Calculated properties

bare Ir(111) slab, surface Ir atom (bonded to 9 Ir, and to Se of the adsorbate; 0.1 Å above the adsorbate-free surface's top heavy atom) beside intact adsorbed H2Se, areal coverage of 0.98 per square nanometer
functional: r2SCAN+rVV10
remark: at best metastable, as a reacted form is lower
shortest bond length Ir-Ir: 2.73 Å
longest bond length Ir-Ir: 2.74 Å
bond length Ir-Se (to the adsorbate): 2.45 Å